Computed values

HSE12s run on Ni2AuGa (P4/mmm) finished: bulk modulus B0 = 176 GPa
PET-MAD-S 1.6 (machine-learned potential) run on InZnY₂ (#38) finished: bulk modulus B0 = 59 GPa
PET-OMat-S (machine-learned potential) run on Mn₂La₂O₃S₂ (#139) finished: bulk modulus B0 = 79 GPa
HSE06 hybrid DFT run on SnZr₂Zn (#139) finished: bulk modulus B0 = 107 GPa
HSE06+D3(BJ) run on Y2LuF3Br6 (C2/m) finished: bulk modulus B0 = 27 GPa
MACE-MPA-0 (machine-learned potential) run on ZnAgSbO₄ (#82) finished: bulk modulus B0 = 44 GPa
PET-MAD-S 1.6 (machine-learned potential) run on Al₆NP₅ (#156) finished: bulk modulus B0 = 91 GPa
SevenNet-0+D3(BJ) (machine-learned potential) run on BiAlCl₆ (#149) finished: bulk modulus B0 = 13 GPa